r2SCAN, from the Fermi surface gives MnP-type IrSi in Pnma, orthorhombic an average Drude plasma frequency of 3.83 eV.
r2SCAN gives Ba3FeSi2O8 in C2/m, monoclinic a net magnetization of 0.00 μB per atom.